At the DFT (PBEsol) level, a (100)-oriented surface of uranium diarsenide (P4/nmm) (7.8 Å thick layer) shows a workfunction of 4.22 eV.